amorphous InGaZnO4, O atom (neighbours Ga at 1.86 Å (which has 4 O), Zn at 2.05 Å (5 O), Zn at 2.06 Å (4 O), In at 2.20 Å (5 O); 2.38 Å from the defect) at an O vacancy with one H 2.7 Å away (charge -1; as H on metal; the missing O was bonded to 1 In and 2 Zn; the metals nearest to the vacant site are Zn at 1.2 Å, Zn at 1.8 Å, In at 2.3 Å, Ga at 2.9 Å and Ga at 2.9 Å) / DFT (r2SCAN) (remark: not checked against measurements; a learned potential made the glass; metals trap two of the electrons, and in HSE06 such forms are almost never as stable as charge +1; without the cell's charged background, about 0.2 eV higher per unit of positive charge; with the core hole its sign may differ) / initial-state O 1s core-level binding energy shift relative to the O average in the defect-free film: 0.36 eV / initial-state chemical shift of the O 1s XPS binding energy from the same atom's defect-free value: -0.30 eV
In-Ga-Zn oxide (amorphous, 1:3:6 metal atomic ratio), O atom (bonded to 1 In, 1 Ga and 2 Zn; 3.52 Å from the defect) (the lower in shift of 2 such) at interstitial H (charge +1; as a hydroxyl; nearest metals Ga at 2.4 Å, Ga at 2.5 Å, Zn at 2.8 Å, In at 3.4 Å and Zn at 3.5 Å) / DFT (r2SCAN) (remark: not checked against measurements; a learned potential made the glass; without the cell's charged background, about 0.2 eV higher per unit of positive charge; with the core hole its sign may differ) / initial-state O 1s core-level binding energy shift relative to the O average in the defect-free film: -0.15 eV / initial-state chemical shift of the O 1s XPS binding energy from the same atom's defect-free value: 0.05 eV
In-Ga-Zn oxide (amorphous, 1:3:2 metal atomic ratio), O atom (bonded to 1 In, 1 Ga and 2 Zn; 3.26 Å from the defect) at an O vacancy (charge +2; the missing O was bonded to 2 Ga and 1 Zn; nearest metals Ga at 1.9 Å, Zn at 2.1 Å, Ga at 2.6 Å, Ga at 3.2 Å and Zn at 3.3 Å) / DFT (r2SCAN) (remark: not checked against measurements; a learned potential made the glass; without the cell's charged background, about 0.2 eV higher per unit of positive charge; with the core hole its sign may differ) / initial-state O 1s core-level binding energy shift relative to the O average in the defect-free film: 0.29 eV / initial-state chemical shift of the O 1s XPS binding energy from the same atom's defect-free value: 0.14 eV
amorphous In-Ga oxide (In:Ga = 1:1), O atom (bonded to 2 In and 1 Ga; 2.63 Å from the defect) at an O vacancy holding two H (charge +2; as one H on metal and a hydroxyl; the missing O was bonded to 2 In and 2 Ga; nearest metals Ga at 2.0 Å, In at 2.3 Å, Ga at 2.3 Å, In at 3.0 Å and In at 3.3 Å) / DFT (r2SCAN) (remark: not checked against measurements; a learned potential made the glass; without the cell's charged background, about 0.2 eV higher per unit of positive charge; with the core hole its sign may differ) / initial-state O 1s core-level binding energy shift relative to the O average in the defect-free film: 0.04 eV / initial-state chemical shift of the O 1s XPS binding energy from the same atom's defect-free value: 0.25 eV
amorphous In2O3, O atom (bonded to 4 In; 2.83 Å from the defect) at interstitial H (charge +1; as a hydroxyl; nearest metals In at 2.6 Å, In at 2.7 Å, In at 2.8 Å, In at 2.9 Å and In at 2.9 Å) / DFT (r2SCAN) (remark: not checked against measurements; a learned potential made the glass; without the cell's charged background, about 0.2 eV higher per unit of positive charge; with the core hole its sign may differ) / initial-state O 1s core-level binding energy shift relative to the O average in the defect-free film: 0.38 eV / initial-state chemical shift of the O 1s XPS binding energy from the same atom's defect-free value: 0.11 eV
In-Ga-Zn oxide (amorphous, 3:2:1 metal atomic ratio), O atom (bonded to 2 In and 2 Ga; to 1 In and 2 Ga without the defect; 2.55 Å from the defect) at an O vacancy (charge 0; the missing O was bonded to 2 In and 2 Ga; nearest metals Ga at 1.7 Å, Ga at 1.8 Å, In at 2.0 Å, In at 2.4 Å and In at 3.5 Å) / DFT (r2SCAN) (remark: not checked against measurements; a learned potential made the glass; includes a lasting rearrangement of the glass; with the core hole its sign may differ) / initial-state O 1s core-level binding energy shift relative to the O average in the defect-free film: 0.64 eV / initial-state chemical shift of the O 1s XPS binding energy from the same atom's defect-free value: 0.50 eV
amorphous gallium zinc oxide with an atomic Ga:Zn ratio of 5:1, O atom (bonded to 2 Ga and 2 Zn; 3.02 Å from the defect) at an O vacancy (charge 0; the missing O was bonded to 2 Ga and 1 Zn; nearest metals Ga at 1.3 Å, Zn at 1.8 Å, Ga at 2.4 Å, Ga at 2.9 Å and Zn at 3.5 Å) / DFT (r2SCAN) (remark: not checked against measurements; a learned potential made the glass; with the core hole its sign may differ) / initial-state O 1s core-level binding energy shift relative to the O average in the defect-free film: 0.01 eV / initial-state chemical shift of the O 1s XPS binding energy from the same atom's defect-free value: 0.21 eV
amorphous indium zinc oxide with an atomic In:Zn ratio of 5:1, O atom (bonded to 4 In; 3.49 Å from the defect) at an O vacancy holding one H (charge +1; as H on metal; the missing O was bonded to 3 In; nearest metals In at 2.0 Å, In at 2.3 Å, In at 2.3 Å, Zn at 3.0 Å and In at 3.4 Å) / DFT (r2SCAN) (remark: not checked against measurements; a learned potential made the glass; without the cell's charged background, about 0.2 eV higher per unit of positive charge; with the core hole its sign may differ) / initial-state O 1s core-level binding energy shift relative to the O average in the defect-free film: 0.23 eV / initial-state chemical shift of the O 1s XPS binding energy from the same atom's defect-free value: 0.13 eV
amorphous gallium zinc oxide with an atomic Ga:Zn ratio of 1:2, O atom (bonded to 1 Ga and 2 Zn; 2.66 Å from the defect) at an O vacancy holding one H (charge +1; as H on metal; the missing O was bonded to 2 Ga and 1 Zn; nearest metals Ga at 2.1 Å, Zn at 2.3 Å, Ga at 2.4 Å, Ga at 3.0 Å and Zn at 3.2 Å) / DFT (r2SCAN) (remark: not checked against measurements; a learned potential made the glass; includes a lasting rearrangement of the glass; without the cell's charged background, about 0.2 eV higher per unit of positive charge; with the core hole its sign may differ) / initial-state O 1s core-level binding energy shift relative to the O average in the defect-free film: -0.36 eV / initial-state chemical shift of the O 1s XPS binding energy from the same atom's defect-free value: -0.07 eV
In-Ga-Zn oxide (amorphous, 1:2:1 metal atomic ratio), O atom (bonded to 2 In and 1 Ga; 3.83 Å from the defect) at an O vacancy holding one H (charge +1; as H on metal; the missing O was bonded to 1 In and 2 Ga; nearest metals Ga at 1.9 Å, In at 2.1 Å, Ga at 2.4 Å, Zn at 2.8 Å and In at 3.6 Å) / DFT (r2SCAN) (remark: not checked against measurements; a learned potential made the glass; without the cell's charged background, about 0.2 eV higher per unit of positive charge; with the core hole its sign may differ) / initial-state O 1s core-level binding energy shift relative to the O average in the defect-free film: -0.12 eV / initial-state chemical shift of the O 1s XPS binding energy from the same atom's defect-free value: 0.05 eV
amorphous gallium zinc oxide with an atomic Ga:Zn ratio of 2:1, O atom (bonded to 3 Ga and 1 Zn; to 2 Ga and 1 Zn without the defect; 3.47 Å from the defect) at interstitial H (charge -1; as a hydroxyl; nearest metals Zn at 2.4 Å, Ga at 2.4 Å, Ga at 2.4 Å, Zn at 2.5 Å and Ga at 2.6 Å) / DFT (r2SCAN) (remark: not checked against measurements; a learned potential made the glass; metals trap two of the electrons; includes a lasting rearrangement of the glass; without the cell's charged background, about 0.2 eV higher per unit of positive charge; with the core hole its sign may differ) / initial-state O 1s core-level binding energy shift relative to the O average in the defect-free film: -0.56 eV / initial-state chemical shift of the O 1s XPS binding energy from the same atom's defect-free value: 0.08 eV
In-Ga-Zn oxide (amorphous, 5:1:3 metal atomic ratio), O atom (bonded to 2 In and 1 Ga; 3.95 Å from the defect) at an O vacancy with one H 2.5 Å away (charge -1; as H on metal; the missing O was bonded to 3 In and 1 Zn; the metals nearest to the vacant site are In at 1.6 Å, In at 1.8 Å, Zn at 2.7 Å, In at 2.7 Å and In at 3.3 Å) / DFT (r2SCAN) (remark: not checked against measurements; a learned potential made the glass; metals trap two of the electrons, and in HSE06 such forms are almost never as stable as charge +1; without the cell's charged background, about 0.2 eV higher per unit of positive charge; with the core hole its sign may differ) / initial-state O 1s core-level binding energy shift relative to the O average in the defect-free film: 0.11 eV / initial-state chemical shift of the O 1s XPS binding energy from the same atom's defect-free value: -0.11 eV
amorphous indium zinc oxide with an atomic In:Zn ratio of 1:2, O atom (bonded to 1 In and 3 Zn; 3.52 Å from the defect) at an O vacancy (charge 0; the missing O was bonded to 2 In and 2 Zn; nearest metals Zn at 1.5 Å, Zn at 1.6 Å, In at 2.3 Å, In at 2.6 Å and Zn at 2.9 Å) / DFT (r2SCAN) (remark: not checked against measurements; a learned potential made the glass; with the core hole its sign may differ) / initial-state O 1s core-level binding energy shift relative to the O average in the defect-free film: -0.16 eV / initial-state chemical shift of the O 1s XPS binding energy from the same atom's defect-free value: 0.06 eV
amorphous indium gallium oxide with an atomic In:Ga ratio of 1:2, O atom (bonded to 1 In and 2 Ga; 3.85 Å from the defect) at an O vacancy holding one H (charge -1; as H on metal; the missing O was bonded to 3 Ga; nearest metals Ga at 1.6 Å, In at 2.2 Å, Ga at 2.3 Å, Ga at 2.9 Å and Ga at 3.4 Å) / DFT (r2SCAN) (remark: not checked against measurements; a learned potential made the glass; metals trap two of the electrons, and in HSE06 such forms are almost never as stable as charge +1; without the cell's charged background, about 0.2 eV higher per unit of positive charge; with the core hole its sign may differ) / initial-state O 1s core-level binding energy shift relative to the O average in the defect-free film: 0.09 eV / initial-state chemical shift of the O 1s XPS binding energy from the same atom's defect-free value: -0.51 eV
amorphous indium gallium oxide with an atomic In:Ga ratio of 2:1, O atom (bonded to 3 In and 1 Ga; 3.68 Å from the defect) at interstitial H (charge -1; as a hydroxyl; nearest metals Ga at 2.4 Å, In at 2.5 Å, In at 2.7 Å, In at 2.9 Å and In at 3.0 Å) / DFT (r2SCAN) (remark: not checked against measurements; a learned potential made the glass; the structure isn't a minimum in HSE06; it may ionize in a larger cell; metals trap two of the electrons, and in HSE06 such forms are almost never as stable as charge +1; without the cell's charged background, about 0.2 eV higher per unit of positive charge; with the core hole its sign may differ) / initial-state O 1s core-level binding energy shift relative to the O average in the defect-free film: -0.20 eV / initial-state chemical shift of the O 1s XPS binding energy from the same atom's defect-free value: -0.16 eV
amorphous indium gallium oxide with an atomic In:Ga ratio of 1:5, O atom (bonded to 3 Ga; 3.23 Å from the defect) at an O vacancy (charge 0; the missing O was bonded to 3 Ga; nearest metals Ga at 1.5 Å, Ga at 1.5 Å, Ga at 3.4 Å, Ga at 3.7 Å and Ga at 3.7 Å) / DFT (r2SCAN) (remark: not checked against measurements; a learned potential made the glass; includes a lasting rearrangement of the glass; with the core hole its sign may differ) / initial-state O 1s core-level binding energy shift relative to the O average in the defect-free film: 0.06 eV / initial-state chemical shift of the O 1s XPS binding energy from the same atom's defect-free value: -0.24 eV
amorphous indium zinc oxide with an atomic In:Zn ratio of 2:1, O atom (neighbours In at 2.08 Å (which has 5 O), In at 2.09 Å (5 O), In at 2.13 Å (5 O); 2.63 Å from the defect) at an O vacancy holding one H (charge +1; as H on metal; the missing O was bonded to 3 In and 1 Zn; nearest metals In at 2.1 Å, In at 2.2 Å, In at 2.5 Å, Zn at 2.7 Å and In at 3.6 Å) / DFT (r2SCAN) (remark: not checked against measurements; a learned potential made the glass; includes a lasting rearrangement of the glass; without the cell's charged background, about 0.2 eV higher per unit of positive charge; with the core hole its sign may differ) / initial-state O 1s core-level binding energy shift relative to the O average in the defect-free film: 0.01 eV / initial-state chemical shift of the O 1s XPS binding energy from the same atom's defect-free value: 0.31 eV
amorphous indium gallium oxide with an atomic In:Ga ratio of 3:1, O atom (bonded to 3 In and 1 Ga; 2.79 Å from the defect) at an O vacancy holding one H (charge +1; as H on metal; the missing O was bonded to 3 In and 1 Ga; nearest metals In at 2.0 Å, In at 2.4 Å, Ga at 2.5 Å, In at 2.6 Å and In at 2.8 Å) / DFT (r2SCAN) (remark: not checked against measurements; a learned potential made the glass; includes a lasting rearrangement of the glass; without the cell's charged background, about 0.2 eV higher per unit of positive charge; with the core hole its sign may differ) / initial-state O 1s core-level binding energy shift relative to the O average in the defect-free film: 0.64 eV / initial-state chemical shift of the O 1s XPS binding energy from the same atom's defect-free value: 0.18 eV
In-Ga-Zn oxide (amorphous, 1:4:1 metal atomic ratio), O atom (bonded to 2 Ga and 1 Zn; 3.15 Å from the defect) at an O vacancy with one H 2.5 Å away (charge +1; as H on metal; the missing O was bonded to 3 Ga; the metals nearest to the vacant site are Ga at 1.8 Å, Ga at 2.2 Å, Ga at 2.3 Å, Zn at 2.8 Å and Ga at 3.1 Å) / DFT (r2SCAN) (remark: not checked against measurements; a learned potential made the glass; without the cell's charged background, about 0.2 eV higher per unit of positive charge; with the core hole its sign may differ) / initial-state O 1s core-level binding energy shift relative to the O average in the defect-free film: 0.06 eV / initial-state chemical shift of the O 1s XPS binding energy from the same atom's defect-free value: -0.20 eV
In-Ga-Zn oxide (amorphous, 2:3:1 metal atomic ratio), O atom (bonded to 3 Ga and 1 Zn; to 3 Ga without the defect; 2.72 Å from the defect) at an O vacancy (charge +2; the missing O was bonded to 1 In, 1 Ga and 1 Zn; nearest metals Zn at 2.3 Å, In at 2.4 Å, Ga at 2.6 Å, In at 3.0 Å and In at 3.2 Å) / DFT (r2SCAN) (remark: not checked against measurements; a learned potential made the glass; includes a lasting rearrangement of the glass; without the cell's charged background, about 0.2 eV higher per unit of positive charge; with the core hole its sign may differ) / initial-state O 1s core-level binding energy shift relative to the O average in the defect-free film: 1.19 eV / initial-state chemical shift of the O 1s XPS binding energy from the same atom's defect-free value: 0.53 eV
In-Ga-Zn oxide (amorphous, 5:1:6 metal atomic ratio), O atom (bonded to 2 In and 1 Ga; to 3 In and 1 Ga without the defect; 2.59 Å from the defect) at an O vacancy (charge +2; the missing O was bonded to 2 In and 1 Ga; nearest metals Ga at 1.8 Å, In at 2.4 Å, In at 2.6 Å, Zn at 3.2 Å and In at 3.5 Å) / DFT (r2SCAN) (remark: not checked against measurements; a learned potential made the glass; without the cell's charged background, about 0.2 eV higher per unit of positive charge; with the core hole its sign may differ) / initial-state O 1s core-level binding energy shift relative to the O average in the defect-free film: -0.43 eV / initial-state chemical shift of the O 1s XPS binding energy from the same atom's defect-free value: -0.12 eV
amorphous gallium zinc oxide with an atomic Ga:Zn ratio of 1:1, O atom (bonded to 1 Ga and 2 Zn; 3.07 Å from the defect) at an O vacancy (charge 0; the missing O was bonded to 1 Ga and 2 Zn; nearest metals Ga at 1.5 Å, Zn at 1.6 Å, Zn at 1.8 Å, Zn at 2.9 Å and Zn at 3.8 Å) / DFT (r2SCAN) (remark: not checked against measurements; a learned potential made the glass; with the core hole its sign may differ) / initial-state O 1s core-level binding energy shift relative to the O average in the defect-free film: -0.28 eV / initial-state chemical shift of the O 1s XPS binding energy from the same atom's defect-free value: 0.05 eV
In-Ga-Zn oxide (amorphous, 4:1:1 metal atomic ratio), O atom (bonded to 3 In and 1 Zn; 3.56 Å from the defect) at interstitial H (charge +1; as a hydroxyl; nearest metals Ga at 2.7 Å, In at 2.7 Å, In at 2.8 Å, In at 2.9 Å and In at 3.0 Å) / DFT (r2SCAN) (remark: not checked against measurements; a learned potential made the glass; includes a lasting rearrangement of the glass; without the cell's charged background, about 0.2 eV higher per unit of positive charge; with the core hole its sign may differ) / initial-state O 1s core-level binding energy shift relative to the O average in the defect-free film: 0.72 eV / initial-state chemical shift of the O 1s XPS binding energy from the same atom's defect-free value: 0.31 eV
amorphous In-Ga-Zn oxide (In:Ga:Zn = 3:1:2), O atom (bonded to 4 In; 2.55 Å from the defect) at an O vacancy (charge +2; the missing O was bonded to 2 In, 1 Ga and 1 Zn; nearest metals In at 1.9 Å, Ga at 2.0 Å, In at 2.6 Å, In at 2.9 Å and Zn at 3.2 Å) / DFT (r2SCAN) (remark: not checked against measurements; a learned potential made the glass; includes a lasting rearrangement of the glass; without the cell's charged background, about 0.2 eV higher per unit of positive charge; with the core hole its sign may differ) / initial-state O 1s core-level binding energy shift relative to the O average in the defect-free film: -0.21 eV / initial-state chemical shift of the O 1s XPS binding energy from the same atom's defect-free value: 0.01 eV